First-principles data

* SbO2F (space group Cc): DFT-r2SCAN (remark: without LO-TO splitting) top optical phonon 894 cm-1
* half-Heusler VFeSb: DFT-r2SCAN (remark: without LO-TO splitting) top optical phonon 248 cm-1
* Nd3GaO6 (space group Cmc21): DFT-r2SCAN (remark: without LO-TO splitting) top optical phonon 652 cm-1
* Heusler Pd2HfAl (space group Fm-3m): DFT-r2SCAN (remark: without LO-TO splitting) top optical phonon 238 cm-1
* CaPtIn (space group Pnma): DFT-r2SCAN (remark: without LO-TO splitting) top optical phonon 199 cm-1
* Ba2Ta2TeO10 (space group Pbca): DFT-r2SCAN (remark: without LO-TO splitting) top optical phonon 873 cm-1
* BaZnSnS4 (space group Fdd2): r2SCAN+rVV10 (remark: without LO-TO splitting) top optical phonon 388 cm-1
* CaMg14ZnO16 (space group P4/mmm): DFT-r2SCAN (remark: without LO-TO splitting) top optical phonon 659 cm-1